Computed values

formula, case, method, Nb 4d character of the excess-electron orbital in the relaxed anion [%], Cl 3p character of the excess-electron orbital in the relaxed anion [%], weight of the relaxed anion's excess-electron orbital outside the span of the occupied free-atom shells [%], RMS radius of the excess-electron orbital in the relaxed anion [Å]
gaseous NbCl5(C2H4), name: pentachloro(ethylene)niobium, ωB97M-V//ωB97X-D3(BJ), 66, 26, 5, 1.7